DFT results

| crystal | symmetry | theory | ε′(633 nm) | ε_2 at 633 nm |
|---|---|---|---|---|
| HfNi2Zn | Fm-3m | r²SCAN | 3.3 | 14 |
| YPtAsO | P4/nmm | r²SCAN | 4.3 | 1.2 |
| Ga₅AgSc₆ | Cmmm | r²SCAN | 0.16 | 25 |
| Ga₂CaGe | Pnma | r²SCAN | 0.13 | 32 |
| D022 Al₃V | I4/mmm | r²SCAN | 20 | 23 |
| Ni₂Th₃B₂C₃ | I4/mmm | r²SCAN | 8.0 | 15 |
| SnIn₂Pd₈ | Immm | r²SCAN | -6.9 | 19 |
| Rh₅W | Cmmm | r²SCAN | -15 | 47 |
| BiIn₂Sr | P4/mmm | r²SCAN+rVV10 | -15 | 15 |
| Al₂Pd₂Ca | I4/mmm | r²SCAN | -18 | 7.8 |
| V3Rh3Ir2 | Immm | r²SCAN | -0.16 | 49 |
| Cr₃V₂ | I4/mmm | r²SCAN | 21 | 24 |
| Ga₆Zn₅ | C2/m | r²SCAN | -29 | 47 |
| Pd4PtSn10 | R-3m | r²SCAN | -4.3 | 32 |
| Al₃Fe₄Nb | P4/mmm | r²SCAN | 10 | 18 |
| ordered NiGa₀.₇₅Al₀.₂₅ | R3 | r²SCAN | 7.5 | 23 |
| Ir₃RuLa₂Si₄ | P4̄m2 | r²SCAN | 1.3 | 17 |
| LaCu2Al | R-3m | r²SCAN | -8.4 | 11 |
| Sn₃Ce | Pm3̄m | r²SCAN | -15 | 27 |
| Sc₄Ge₂C | I4/mmm | r²SCAN | 7.7 | 19 |
| Zn₂IrMo | P4mm | r²SCAN | 18 | 27 |
| Ga₂ZnCa₃ | Cmmm | r²SCAN | -8.7 | 12 |
| Y2HfRh5B2 | P4/mbm | r²SCAN | 2.1 | 15 |
| Ba3Mg7Zn2 | R-3m | r²SCAN | -9.4 | 13 |
| Al₁₃Au₉Sr₄ | P6̄m2 | r²SCAN | -9.7 | 13 |
| PtScBa | P4/nmm | r²SCAN+rVV10 | -4.6 | 13 |
| Pd₁₂La₂Si₇ | P3̄ | r²SCAN | -2.8 | 16 |
| Fe₆ZrGe₆ | P6/mmm | r²SCAN | 8.3 | 25 |
| MnVSb | F4̄3m | r²SCAN | 7.1 | 15 |
| SnTa₂Hf | P2₁/m | r²SCAN | 2.2 | 20 |
| Au₃LaGe | Cm | r²SCAN | -8.9 | 15 |
| P₂Te | C2/m | r²SCAN+rVV10 | 6.7 | 7.5 |